Calculated properties

formula	symmetry	system	theory	remark	result
tetragonal ordered Mg0.5Zn0.5Se	No. 115	molybdenum incorporated on the zinc sublattice (Mo_{Zn}), chemically ordered alloy, elemental reservoirs (Δμi = 0 for all species)	r²SCAN+rVV10 with HSE06 band edges	not checked against measurements	formation energy with the Fermi level at midgap 3.03 eV; favoured charge state with the Fermi energy at the middle of the band gap 1 e
AlEt3 adsorbed on fluorinated anatase TiO2(101), with 5.2 terminal F and 5.2 bridging F per nm²	-	coverage 0.86 × 10¹⁴ cm⁻², molecular state	r²SCAN+rVV10	the gap nearly closes, so it's sensitive to the cell and method; at best metastable, as a reacted form is lower in r2SCAN+rVV10	nonlocal dispersion contribution to the adsorption energy -0.49 eV
bare Co(0001)	-	O atom (in OH; bonded to H, and to 3 Co of the surface) of the adsorbed product of the step H2O → OH* + H* (H2O dissociates at a bond to H), coverage 1.19 per nm²	r²SCAN ΔSCF on r²SCAN+rVV10 geometries	the product may have lower forms	O 1s binding energy (referenced to the Fermi level, calibrated to one measured line) 531.51 eV
decomposition of Si3H8* to SiH3SiH2* + SiH3* on t-WSi2(112) with Si termination and a precoverage of 9.6 CO/nm²	-	1.24 nm² surface supercell	harmonic transition-state theory on optB88-vdW//rev-vdW-DF2	the same calculation in rev-vdW-DF2 missed its lab check on clean surfaces' barriers; the layer has a lower arrangement that the search missed; the surface itself rearranges; counts from the reactant's rearranged layer; the search may have missed a lower arrangement of the layer; may include a further rebuilding of the surface; the layer is metastable; a lower path may have been missed; no saddle, and the path may rise further	log10 of the probability of reaction per impinging gas molecule at 300 °C, provided the layer does not block it -22.5
clean monoclinic HfO2(001) slab	-	Cl atom (bonded to 2 Hf of the surface; Cl-surface Hf 2.54 to 2.76 Å) of reacted Si2Cl6 (split into Cl4Si2 (on O) and 2 × Cl (on Hf)), surface coverage 0.95 nm⁻²	PBEsol ΔSCF on r²SCAN+rVV10 geometries	its lab check passed, but had no case like this; the surface is metastable, as it has a lower form; other products may be lower	binding energy Eb of the chlorine 2p3/2 level with respect to the vacuum level of the surface without adsorbates (calibrated to one measured line) 203.68 eV
bare Cu2O(111)	-	C atom (in C5HF6O2; bonded to O and 2 C; one of 2 alike) of reacted hexafluoroacetylacetone (enol) (split into C5HF6O2 (on Cu) and H (on O)), coverage 0.81 per nm²	r²SCAN on r²SCAN+rVV10 geometries	another termination may be more stable; the surface is metastable, as it has a lower form; includes a rearrangement of the slab; other products may be lower; less sure, as electrons probably drifted into a level that the hole pulls down	net Bader charge of the core-ionized carbon atom, core-hole charge included -0.31 e; Bader electrons gained by the adsorbate upon core-hole creation (overestimates the charge transfer) 0.72
gaseous Rh(N(CH3)2)(C2H4)2	-	-	ωB97X-D3(BJ)	-	dipole moment μ 0.78 D
Pd on the Al site at the (112)[1-10] symmetric tilt grain boundary in θ-CuAl2	-	energetically preferred site, 0.83 nm² of boundary area per solute atom	r²SCAN	-	minimum Pd-Al distance from the solute 2.49 angstrom; minimum Pd-Cu distance from the solute 2.60 angstrom; volume of the Voronoi polyhedron around the Pd solute 14.1 Å^3
clean (100) facet of TiN	-	ordered monolayer of the sulfonic acid C18H38O3S (R-SO3H → RSO3* + ½ H2, R = octadecyl), 3.74 molecules/nm², 1 per cell	rev-vdW-DF2	not checked against measurements	average reaction energy per adsorbate (uncoated surface and gas as reference, negative = favourable) -3.95 eV; area-normalized reaction energy with respect to the uncoated substrate and the vapor (negative values favorable) -14.7 eV/nm²; work function Φ of the uncoated substrate 3.20 eV
(0001) facet of LaF3	-	ligand transfer F* + HI → I* + HF, which hands I to a top La atom (originally bonded to 9 F), surface unit cell of 1.33 nm²	transition-state theory on RPBE//r²SCAN+rVV10	r2SCAN+rVV10 missed its lab check on barriers; a higher saddle may lie on the way; a lower path may exist; other bonds change too; the saddle may be that of another motion	log10(rate/s⁻¹) per free site, from the gas at 1 Torr and 150 °C -2.5; log10(rate/s⁻¹) per free site, from the gas at 1 Torr and 250 °C -1.6; log10(rate/s⁻¹) per free site, from the gas at 1 Torr and 350 °C -1.1
gaseous LaCl2(CO)	-	name: carbonyldichlorolanthanum	ωB97M-V//ωB97X-D3(BJ)	not checked against measurements	adiabatic ionization energy (AIE) 6.20 eV
NiAl(110)-supported Nb_2 cluster (bare support)	-	lowest-energy isomer identified, without surface reaction	RPBE	the same calculation in r2SCAN+rVV10 missed its lab check	binding energy per atom relative to isolated adatoms (positive = bound) 0.69 eV; detachment energy of one atom to an isolated adatom 1.38 eV; energy per atom above the bulk-metal reference 1.77 eV; energy released per atom on forming the adsorbed cluster from free gas-phase atoms (positive if exothermic) 4.61 eV
Si dangling bond (backed by two O and one Si) with Al in place of the Si near the interface of SiO2 on Si(110)	-	1.4 Å from interface 1 on the amorphous SiO2 side	r²SCAN	one site in one model; not checked against measurements	passivation reaction energy (negative if exothermic) exchanging atoms with fcc Al and Si (Fermi level at mid-gap of Si) -1.48 eV
Pb-substituted Ruddlesden-Popper Sr5Ti4O13 (1 Pb on Sr sites per 2 f.u.)	-	stress-free, space group P1, the ideal Ruddlesden-Popper cell's axes a ≤ b, single domain at 0 K and fixed strain	r²SCAN+rVV10 with PBEsol's Born charges and ε∞	this method missed its lab check; a very soft mode makes the permittivity uncertain along one axis; functionals disagree over twofold along one direction; the cell is polar, so this may be a frozen ferroelectric's response	Tr(ε_static)/3 351; static dielectric constant ε0 in the a direction 560; static permittivity in the b direction 419; static dielectric tensor component εcc 75.1
gas-phase proton-transfer reaction WF6 + HBr → WBrF5 + HF	-	-	ωB97M-V//ωB97X-D3(BJ)	this method missed its lab check on transition metals' reaction enthalpies	ΔHr(T = 298 K) 51.2 kJ mol⁻¹; reaction Gibbs energy ΔrG at 100 °C and 1 bar 47.1 kJ mol⁻¹; reaction Gibbs energy ΔrG at 200 °C and 1 bar 46.1 kJ mol⁻¹; reaction Gibbs energy ΔrG at 300 °C and 1 bar 45.1 kJ mol⁻¹; reaction Gibbs energy ΔrG at 400 °C and 1 bar 44.0 kJ mol⁻¹
clean monoclinic ZrO2(-111) slab	-	N atom (bonded to 2 C and Zr, and to Zr of the surface; one of 2 alike) of intact adsorbed Zr(NMe2)4, surface coverage 0.75 nm⁻²	r²SCAN ΔSCF on r²SCAN+rVV10 geometries	its lab check passed, but had no case like this; at best metastable, as a reacted form is lower	binding energy Eb of the nitrogen 1s level with respect to the vacuum level of the surface without adsorbates (calibrated to one measured line) 402.62 eV
amorphous In-Zn oxide (In:Zn = 1:3)	-	In atom (bonded to 6 O; 2.88 Å from the defect) at interstitial H (charge +1; as a hydroxyl; nearest metals Zn at 2.3 Å, Zn at 2.4 Å, In at 2.6 Å, In at 2.8 Å and In at 2.9 Å)	LAK on r²SCAN geometries	such values missed their lab check, which had only other elements; a learned potential made the glass	nuclear quadrupole interaction constant C_Q(¹¹⁵In) 247 MHz
a-InGaZnO (In:Ga:Zn = 1:4:1)	-	O atom (bonded to 3 Ga; to 1 In and 3 Ga without the defect; 3.97 Å from the defect) at an O vacancy holding one H (charge -1; as H on metal; the missing O was bonded to 1 In, 1 Ga and 1 Zn; nearest metals Ga at 1.5 Å, In at 1.8 Å, Zn at 2.3 Å, In at 3.4 Å and Ga at 3.6 Å)	LAK on r²SCAN geometries	such values missed their lab check; a learned potential made the glass; metals trap two of the electrons, and in HSE06 such forms are almost never as stable as charge +1	¹⁷O C_Q 3.99 MHz
stibnite antimony(III) sulfide	No. 62	germanium incorporated on the sulfur sublattice (Ge_{S}), Wyckoff position 4c, coordinated by 3 Sb at an average distance of 2.75 Å	r²SCAN+rVV10 with HSE06 band edges	a further charge may be stable	highest thermodynamically stable charge state 4 e; minimum stable charge state -2 e
gaseous SeCl(NHtBu)	-	name: (tert-butylamido)chloroselenium	G0W0@ωB97X-D3(BJ)//ωB97X-D3(BJ)	-	binding energy of occupied level 1, counted from the highest, with levels of like energy grouped 8.8 eV; binding energy of occupied level 2, counted from the highest, with levels of like energy grouped 9.8 eV; binding energy of occupied level 3, counted from the highest, with levels of like energy grouped 11.1 eV; binding energy of occupied level 4, counted from the highest, with levels of like energy grouped 11.8 eV; binding energy of occupied level 5, counted from the highest, with levels of like energy grouped 12.3 eV; binding energy of occupied level 6, counted from the highest, with levels of like energy grouped 13.0 eV
wurtzite aluminium nitride	No. 186	magnesium–oxygen defect pair (Mg_{Al}–O_{N}), charge +1, spin 1/2, about Cs symmetry, nucleus: Al with 4 N at 1.87 to 1.91 Å, 1.91 Å from the atom with the most spin, mean of 2 alike	PBEsol on HSE06 geometries	the isotropic part lacks core polarization	²⁷Al Fermi contact coupling A_iso -14.2 MHz; b(²⁷Al) = (A∥ − A_iso)/2 0.41 MHz
MgO(111), fluorinated (13.1 μ-F per nm²), with 4.4 HF adsorbed per nm²	-	surface unit cell of 0.92 nm²	r²SCAN+rVV10	a rebuilt layer, which a real surface needn't reach	vacuum level offset between the modified and unmodified surfaces (modified minus unmodified), referenced to the bulk-like region of the slab -0.92 eV
GaAlAs2 (P-4m2) with Cd on 3.12% of the Ga sites (3.4×10²⁰ cm⁻³)	-	ordered alloy, periodic array of neutral dopants, at the undoped r2SCAN lattice, no spin-orbit coupling	LAK on r²SCAN geometries	not checked against measurements	EV − EF (undoped host with the same number of holes in jellium) 0.120 eV
Mg_6 on the Ru(0001) surface with θ_H = 1 ML in fcc hollows	-	prior to any reaction with the substrate	r²SCAN+rVV10	this method missed its lab check	energy of the heaped or upright form relative to the flat-lying form 0.30 eV